DFT results

Al5As2N2P [#160], R3m ordering, 20% unlike pairs by r2SCAN => a-axis length 3.614 Å, cell length c 44.99 Å, theoretical density 3.365 g cm⁻³, average nearest-neighbor distance ⟨d_NN⟩ 2.129 Å
VTl2F4 [I4/mmm], -2% biaxial strain in the (110) plane by r2SCAN => a-axis length 4.144 Å, cell length c 13.67 Å, theoretical density 7.583 g cm⁻³, average nearest-neighbor distance ⟨d_NN⟩ 2.249 Å, shortest V–neighbor distance in the first coordination shell 2.060 Å, first-shell V bond distance (max.) 2.072 Å